DFT results

tetragonal InSi$_{2}$Bi (I$\bar{4}$2d)
functional: r²SCAN+rVV10
net magnetization: 0.0 Bohr magnetons per atom